## dehydrated amorphous SiO₂ with strained, exposed Si sites and 1.4 free OH/nm², surface O atom (bonded to 2 Si, and to Mo of the adsorbate; 0.5 Å below the adsorbate-free surface's top heavy atom) beside intact adsorbed MoOCl4, adsorption density 0.69 nm⁻²
r²SCAN ΔSCF on r²SCAN+rVV10 geometries results
remark: its lab check passed, but had no case like this; one small patch, and a learned potential made the glass; the surface is metastable, as it has a lower form; at best metastable, as a reacted form is lower
core-level O 1s binding energy (from the vacuum level of the adsorbate-free surface, calibrated to one measured line): 537.75 eV
core-level O 1s binding-energy shift (relative to the substrate's own line): -0.42 eV
initial-state part of the O 1s shift (relative to the substrate's own line): 0.45 eV
final-state (screening) part of the O 1s shift (relative to the substrate's own line): -0.87 eV